Simulation summary

## ordered Al0.5Sc0.5N [C2/m, #12], -1.5% equibiaxial strain in (100)
r2SCAN results
calculated band gap: 1.06 eV

## BaCuAuF6 [C2, #5]
r2SCAN+D3(BJ) results
net moment: 0.00 μB per atom

## NaScIn2Cl6 [R3, #146]
r2SCAN+SOC results
energy of formation: -1.80 eV per atom

## BaCa4Cd [P4/mmm], +3% biaxial strain in the (001) plane, other dimensions held
PBEsol results
remark: without LO-TO splitting
top optical phonon: 167 cm⁻¹

## MgCdZnSe3 [R3m, #160]
HSEsol results
calculated smallest direct gap: 2.084 eV
hole mass (harmonic mean over directions): 0.379 m_e
shear modulus (Hill average): 19.02 GPa
Young's modulus (Hill average): 51.32 GPa
elastic constant C11: 82.45 GPa
elastic constant C12: 44.56 GPa

## Nb3CuAu2Zn6 [Cmmm], -3.6% uniaxial strain along [010]
HSE06 results
density of states within about 0.4 eV of the Fermi level: 0.335 states/eV per atom
uniaxial stress, positive in tension: -2.599 GPa

## Mo3IrAgAl3 [P3m1]
PBEsol results
remark: without LO-TO splitting
top optical phonon: 341 cm⁻¹

## HfCoGe2 [P4/nmm, #129]
HSE06 results
energy of formation: -0.39 eV per atom

## Cs2AuAs [Cmcm], at 8 GPa
r2SCAN results
remark: doubtful
static permittivity: 11.5

## MgZnTiSnO6 [R3]
SG4 results
remark: doubtful
mean electron mass: 0.97 electron masses

## Ca2AuBi [Fm-3m, #225], -2.25% equibiaxial strain in (001)
HSE06 results
lowest optical phonon at the zone centre (negative if imaginary): 36.83 cm⁻¹

## RbSnH [P21/m]
TASK results
remark: doubtful
hole mass (harmonic mean over directions): 1.435 m_e